CaLa$_2$Ga$_6$(10$\bar{1}$1) (No. 191) was studied in r2SCAN, where its WF equals 3.4 eV. HgAl$_4$ (No. 11) was studied in r2SCAN, where its heat of formation equals 0.0 eV atom⁻¹. Within r2SCAN, BaSrSmAgO5 (Pmc21) is found to have a heat of formation of -2.5 eV atom⁻¹. Within HSE06, bismuth sesquioxide (Bi$_2$O$_3$) (No. 205) is found to have a calculated smallest valence-to-conduction band separation at the same k-point of 3.79 eV. As measured, Bi2O3 (β, tetragonal, P-421c) has a band gap of 2.58 eV. MgTi3V2Si2O16 (P21/c) was studied in r2SCAN, where its net spin moment equals 0.0 μB/atom. Interstitial silver (Ag$_{\mathrm{i}}$) in olivine-type Mg$_2$SnSe$_4$ was studied in r2SCAN+rVV10, where its change in total magnetization of the cell upon insertion of one Ag atom equals 0.00 Bohr magnetons. Within r2SCAN+rVV10, rubidium tribromoplumbate (RbPbBr$_3$) (No. 63) is found to have a heat of formation of -1.4 eV atom⁻¹. Within r2SCAN, NbAgHg (Cmme) is found to have a net spin moment of 0.0 μB/atom. Zn$_4$BeS$_5$(1110) (No. 119) was studied in r2SCAN+rVV10, where its semilocal EA equals 3.21 eV and its ionisation energy I at the semilocal level equals 6.31 eV. Within r2SCAN+U+rVV10, the (001) surface of CrOF (Pmmn) is found to have an E$_{vac}$ − E$_{VBM}$ of 7.4 eV. Cs$_2$PbC$_{14}$Bi$_6$ (No. 147) was studied in r2SCAN+rVV10, where its bulk modulus K equals 56 GPa. Within r2SCAN, a (001)-oriented surface of zirconium digermanide (ZrGe$_2$) (No. 63) is found to have a WF of 4.2 eV.